DFT results

At the r²SCAN level, Ba$_2$In$_{15}$Bi$_2$ [R$\bar{3}$m, no. 166] shows an imaginary part of the dielectric constant due to interband transitions at 3 eV of 9.1 and an imaginary part of the dielectric constant due to interband transitions at 5 eV of 2.2.
According to r²SCAN, TaRu$_2$Pt [P4/mmm, no. 123] has an imaginary part of the dielectric constant due to interband transitions at 3 eV of 31 and an imaginary part of the dielectric constant due to interband transitions at 5 eV of 12.
According to r²SCAN, YHf$_5$ [P$\bar{6}$2m, no. 189] has an imaginary part of the dielectric constant due to interband transitions at 3 eV of 17 and an imaginary part of the dielectric constant due to interband transitions at 5 eV of 5.9.
At the r²SCAN level, Sc$_2$Ir$_3$PtSi$_4$ [P$\bar{4}$m2, no. 115] shows an imaginary part of the dielectric constant due to interband transitions at 0.5 eV of 41, an imaginary part of the dielectric constant due to interband transitions at 0.75 eV of 47, an imaginary part of the dielectric constant due to interband transitions at 1 eV of 44, an imaginary part of the dielectric constant due to interband transitions at 1.25 eV of 33, an imaginary part of the dielectric constant due to interband transitions at 1.5 eV of 22 and an imaginary part of the dielectric constant due to interband transitions at 2 eV of 13.
According to r²SCAN+rVV10, NiSe$_2$Br [C2/m, no. 12] has an imaginary part of the dielectric constant due to interband transitions at 3 eV of 8.0 and an imaginary part of the dielectric constant due to interband transitions at 5 eV of 4.4.
According to r²SCAN, La8AuAl2 [C2/m] has an imaginary part of the dielectric constant due to interband transitions at 3 eV of 9.6 and an imaginary part of the dielectric constant due to interband transitions at 5 eV of 5.1.
According to r²SCAN, HfTa$_2$Ru$_3$ [P4/mmm, no. 123] has an imaginary part of the dielectric constant due to interband transitions at 0.5 eV of 75, an imaginary part of the dielectric constant due to interband transitions at 0.75 eV of 36, an imaginary part of the dielectric constant due to interband transitions at 1 eV of 23, an imaginary part of the dielectric constant due to interband transitions at 1.25 eV of 18, an imaginary part of the dielectric constant due to interband transitions at 1.5 eV of 14 and an imaginary part of the dielectric constant due to interband transitions at 2 eV of 15.
According to r²SCAN, HfTi2PdN [P4/mmm] has an imaginary part of the dielectric constant due to interband transitions at 0.5 eV of 35, an imaginary part of the dielectric constant due to interband transitions at 0.75 eV of 29, an imaginary part of the dielectric constant due to interband transitions at 1 eV of 26, an imaginary part of the dielectric constant due to interband transitions at 1.25 eV of 26, an imaginary part of the dielectric constant due to interband transitions at 1.5 eV of 26 and an imaginary part of the dielectric constant due to interband transitions at 2 eV of 17.
According to r²SCAN, SrLaMgIn [P4mm, no. 99] has an imaginary part of the dielectric constant due to interband transitions at 0.5 eV of 62, an imaginary part of the dielectric constant due to interband transitions at 0.75 eV of 48, an imaginary part of the dielectric constant due to interband transitions at 1 eV of 33, an imaginary part of the dielectric constant due to interband transitions at 1.25 eV of 27, an imaginary part of the dielectric constant due to interband transitions at 1.5 eV of 23 and an imaginary part of the dielectric constant due to interband transitions at 2 eV of 16.
According to r²SCAN, La$_2$CoRu$_2$ [Immm, no. 71] has an imaginary part of the dielectric constant due to interband transitions at 3 eV of 21 and an imaginary part of the dielectric constant due to interband transitions at 5 eV of 7.5.
According to r²SCAN, ordered Mg$_{0.8}$Zn$_{0.2}$Pd$_3$ [P4/mmm, no. 123] has an imaginary part of the dielectric constant due to interband transitions at 3 eV of 10 and an imaginary part of the dielectric constant due to interband transitions at 5 eV of 4.5.
According to r²SCAN+rVV10, Zr$_4$PTe$_4$ [C2/m, no. 12] has an imaginary part of the dielectric constant due to interband transitions at 3 eV of 9.5 and an imaginary part of the dielectric constant due to interband transitions at 5 eV of 10.